Computed values

At the DFT-r2SCAN level, Ce2N3Ni in Immm, #71 shows an elastic shear modulus of 97 GPa and a tensile modulus of 249 GPa. At the DFT-r2SCAN level, D019 Ir3Mo shows an elastic shear modulus of 205 GPa and a tensile modulus of 518 GPa. According to r²SCAN+rVV10, AsOYZn in P4/nmm, #129 has an elastic shear modulus of 43 GPa and a tensile modulus of 110 GPa. According to DFT-r2SCAN, CaIrO4 in P21 has an elastic shear modulus of 59 GPa and a tensile modulus of 152 GPa. At the r²SCAN+rVV10 level, La3PtSn in Pnma shows an elastic shear modulus of 23 GPa and a tensile modulus of 61 GPa. At the DFT-r2SCAN level, BeLa12Ni23Rh36 in P-6m2, #187 shows an elastic shear modulus of 71 GPa and a tensile modulus of 189 GPa. According to DFT-r2SCAN, Mo2NaO8Tm in P4/nnc, #126 has an elastic shear modulus of 35 GPa and a tensile modulus of 88 GPa. At the r²SCAN+rVV10 level, CsMn(SCN)3 in P21/c shows an elastic shear modulus of 7 GPa and a tensile modulus of 19 GPa. At the DFT-r2SCAN level, MgCd2Zn2S5 in I-4m2 shows an elastic shear modulus of 23 GPa and a tensile modulus of 62 GPa. According to DFT-r2SCAN, HgZn2S3 in Fdd2 has an elastic shear modulus of 27 GPa and a tensile modulus of 72 GPa. According to r²SCAN+rVV10, BiLu3Se2 in P-3m1, #164 has an elastic shear modulus of 37 GPa and a tensile modulus of 96 GPa. According to r²SCAN+D4, LaHg2 in P6/mmm has an elastic shear modulus of 26 GPa and a tensile modulus of 68 GPa. At the DFT-r2SCAN level, K4(CO3)2·3H2O in C2/c, #15 shows an elastic shear modulus of 13 GPa and a tensile modulus of 35 GPa. At the r²SCAN+rVV10 level, Al2CaO7Sb2 in R32, #155 shows an elastic shear modulus of 30 GPa and a tensile modulus of 79 GPa. According to DFT-r2SCAN, TcFe3Ga2 in Cmmm has an elastic shear modulus of 70 GPa and a tensile modulus of 184 GPa. According to DFT-r2SCAN, CEr4Pb2 in I4/mmm, #139 has an elastic shear modulus of 48 GPa and a tensile modulus of 118 GPa.